Compound  Symmetry  Method  Calculated band gap Eg [eV]
InCr5S8  Cm  r2SCAN  1.17
TaNbO4I2  P21/m  HSE06  1.49
Li3Sc3Ni2Sn3  I-4m2  r2SCAN  0.00
Ni2F5  P-1  r2SCAN+U  1.32
Li4MgF6  C2  HSE06  10.45
Cd2TeSe  I-42d  HSE06  1.41
Li4AgFeCl8  C2/m  r2SCAN+U  1.59
Mn2CrHf2N5  R3m  HSE06+D3  2.31
Cs2KInCl6  Fm-3m  r2SCAN+rVV10  4.36
K2CaZrSe4  C2/c  HSE06  2.44
BeCN2  I-4m2  HSE06  5.07
gamma-lead tetragermanate  -  r2SCAN  4.34
RbCo(SO4)2  P-1  r2SCAN+U  1.42
BaLu2ZnO5  I4/mcm  HSE06  5.09
CeFe2B6  Immm  PBE  0.00
Ba4N2Se  Cmcm  r2SCAN  0.42